{"formula": "NbNaO3", "sg": "R3c", "xc": "r²SCAN", "κl,avg (300 K) [W/m·K]": 3.811, "300 K lattice thermal conductivity (LTC) transverse to the c axis [W/m·K]": 3.725, "c-axis κ_lat at room temperature [W/m·K]": 3.983, "isotopically pure lattice thermal conductivity κ_pure at room temperature, averaged over x, y and z [W/m·K]": 3.812}
{"formula": "ZnTe", "sg": "Pmmn", "xc": "PET-OMat-S (machine-learned potential)", "κl,avg (300 K) [W/m·K]": 2.465, "isotopically pure lattice thermal conductivity κ_pure at room temperature, averaged over x, y and z [W/m·K]": 2.497, "measured": "ZnTe (cubic, F-43m): thermal conductivity = 0.18 W/(cm K), or 18 W/(m K) (300 K)"}